Simulation summary

| Formula | System | Functional | Closest approach of the molecule's C to any surface W atom [Å] | Height of the precursor Ru atom above the topmost heavy atom of the undisturbed layer [Å] | Bader net charge of the adsorbate [e] |
|---|---|---|---|---|---|
| W (110), bare | tricarbonyl(trimethylenemethane)ruthenium adsorbed on a full inhibitor layer of 3-hexyne (bound by hexyne → C6H9* + ½ H2; 3.4 per nm²), less one molecule per cell,, 1.48 nm² of surface per supercell | r2SCAN+rVV10 | 2.29 | 0.4 | -1.32 |